hexagonal CsPbCO$_{3}$H (P-6m2), under an applied pressure of 3 GPa by GLLB-SC -> harmonic average of the effective mass of holes over crystal directions 0.257 m_e
rhombohedral CdSb$_{2}$S$_{4}$ (R-3m) by rev-vdW-DF2 -> harmonic average of the effective mass of holes over crystal directions 1.066 m_e
Pb2GeI6 (R-3m) by rev-vdW-DF2 -> harmonic average of the effective mass of holes over crystal directions 1.224 m_e, VRH shear modulus G 7.56 GPa, Young's modulus (Voigt–Reuss–Hill average) 19.35 GPa, single-crystal elastic constant C11 29.30 GPa, single-crystal elastic constant C12 9.48 GPa
monoclinic Zn$_{4}$HgSeTe$_{4}$ (Cm), under an applied pressure of 4.5 GPa by r2SCAN -> harmonic average of the effective mass of holes over crystal directions 0.387 m_e
CsRbNaAs (P63mc), at 1 GPa by r2SCAN (remark: doubtful: two programs disagree under PBEsol) -> harmonic average of the effective mass of holes over crystal directions 1.176 m_e
orthorhombic SbNO$_{2}$F$_{6}$ (Cmmm) by LDA (remark: doubtful) -> harmonic average of the effective mass of holes over crystal directions 4.365 m_e
Ca2B2SiO7 (P-421m), -2% uniaxial strain along [100] by r2SCAN (remark: doubtful) -> harmonic average of the effective mass of holes over crystal directions 3.436 m_e
monoclinic PbTl$_{2}$Br$_{4}$ (C2/m), -1.2% [100] uniaxial strain by GLLB-SC -> harmonic average of the effective mass of holes over crystal directions 0.596 m_e